{"compound": "hafnium iron nickel silicide HfFeNiSi₂", "space_group": "I-4m2", "system": "uniaxial [001] strain of -0.8%", "method": "r²SCAN+SOC", "calculated electronic band gap [eV]": 0.00}